Computed values

wurtzite aluminum nitride [P6₃mc], interstitial tantalum, charge +5, no free-carrier scattering, 1e20 defects/cm³, 300 K, relaxation-time approximation / HSE06 (partly with r2SCAN force constants) + T-matrix and Boltzmann transport (remark: the same calculation in r2SCAN missed its lab check on dopants that give free carriers; the defect's scattering is probably a little low) / phonon frequency at 50% cumulative lattice thermal conductivity: 4.1 THz / phonon MFP at 50% thermal conductivity accumulation: 93 nm
cubic BAs [F-43m], C on B's site, charge +1, no free-carrier scattering, 1e20 defects/cm³, 300 K, relaxation-time approximation / HSE06 (partly with r2SCAN force constants) + T-matrix and Boltzmann transport (remark: the same calculation in r2SCAN missed its lab check on dopants that give free carriers) / phonon frequency at 50% cumulative lattice thermal conductivity: 5.3 THz / phonon MFP at 50% thermal conductivity accumulation: 530 nm
wurtzite zinc oxide, antimony dopant on a zinc site, charge +3, no free-carrier scattering, 1e20 defects/cm³, 300 K, relaxation-time approximation / PBEsol (partly with r2SCAN force constants) + T-matrix and Boltzmann transport (remark: the same calculation in r2SCAN missed its lab check on dopants that give free carriers; the defect's scattering is probably a little low; the change in the bonds probably reaches beyond the atoms calculated) / phonon frequency at 50% cumulative lattice thermal conductivity: 1.9 THz / phonon MFP at 50% thermal conductivity accumulation: 70 nm
magnesium oxide (MgO) [Fm-3m], nickel dopant on a magnesium site, charge +2, no free-carrier scattering, 1e20 defects/cm³, 300 K, relaxation-time approximation / r2SCAN + T-matrix and Boltzmann transport (remark: this method missed its lab check on dopants that give free carriers; the defect's scattering is probably a little low) / phonon frequency at 50% cumulative lattice thermal conductivity: 5.7 THz / phonon MFP at 50% thermal conductivity accumulation: 34 nm
diamond cubic Si [Fd-3m], interstitial V, charge +2, 3 unpaired electrons, no free-carrier scattering, 1e20 defects/cm³, 300 K, relaxation-time approximation / r2SCAN + T-matrix and Boltzmann transport (remark: this method missed its lab check on dopants that give free carriers; leaves out scattering by the defect's spin or reorientation) / phonon frequency at 50% cumulative lattice thermal conductivity: 1.7 THz / phonon MFP at 50% thermal conductivity accumulation: 1100 nm
beta-silicon nitride, chromium dopant on a silicon site, neutral, 2 unpaired electrons, 1e20 defects/cm³, 300 K, relaxation-time approximation / PBEsol (partly with r2SCAN force constants) + T-matrix and Boltzmann transport (remark: the same calculation in r2SCAN missed its lab check; leaves out scattering by the defect's spin or reorientation; this method makes the pure crystal's conductivity far too high) / phonon frequency at 50% cumulative lattice thermal conductivity: 3.3 THz / phonon MFP at 50% thermal conductivity accumulation: 290 nm
diamond-cubic germanium [Fd-3m], palladium at a substitutional site, neutral, 1e20 defects/cm³, 300 K, relaxation-time approximation / r2SCAN + T-matrix and Boltzmann transport (remark: this method missed its lab check; the change in the bonds probably reaches beyond the atoms calculated; rough, as its electronic state depends on the k-points; rough, as an atom is too loosely held to be harmonic; rough, as its distortion may be an artifact of one k-point) / phonon frequency at 50% cumulative lattice thermal conductivity: 2.7 THz / phonon MFP at 50% thermal conductivity accumulation: 54 nm
zinc-blende gallium arsenide [F-43m], phosphorus dopant on an arsenic site, neutral, 1e20 defects/cm³, 300 K, relaxation-time approximation / r2SCAN + T-matrix and Boltzmann transport (remark: this method missed its lab check) / phonon frequency at 50% cumulative lattice thermal conductivity: 1.7 THz / phonon MFP at 50% thermal conductivity accumulation: 210 nm
monoclinic gallium(III) oxide, 300 K, relaxation-time approximation / HSE06 (partly with r2SCAN force constants) + Boltzmann transport (3- and 4-phonon and isotope scattering) / phonon frequency at 10% cumulative lattice thermal conductivity: 0.74 THz / phonon frequency at 50% cumulative lattice thermal conductivity: 2.3 THz / phonon frequency at 90% cumulative lattice thermal conductivity: 6.6 THz
zinc-blende silicon carbide, interstitial nickel, neutral, 1e20 defects/cm³, 300 K, relaxation-time approximation / PBEsol (partly with r2SCAN force constants) + T-matrix and Boltzmann transport (remark: the same calculation in r2SCAN missed its lab check; may not be converged in the phonon mesh) / phonon frequency at 50% cumulative lattice thermal conductivity: 2.9 THz / phonon MFP at 50% thermal conductivity accumulation: 670 nm
sapphire (aluminum oxide), molybdenum dopant on an aluminum site, charge +3, no free-carrier scattering, 1e20 defects/cm³, 300 K, relaxation-time approximation / r2SCAN + T-matrix and Boltzmann transport (remark: this method missed its lab check on dopants that give free carriers; the defect's scattering is probably a little low; may not be converged in the phonon mesh) / phonon frequency at 50% cumulative lattice thermal conductivity: 3.9 THz / phonon MFP at 50% thermal conductivity accumulation: 46 nm
zinc-blende aluminum arsenide, antimony dopant on an aluminum site, charge +2, no free-carrier scattering, 1e20 defects/cm³, 300 K, relaxation-time approximation / r2SCAN + T-matrix and Boltzmann transport (remark: this method missed its lab check on dopants that give free carriers; the defect's scattering is probably a little low) / phonon frequency at 50% cumulative lattice thermal conductivity: 1.7 THz / phonon MFP at 50% thermal conductivity accumulation: 190 nm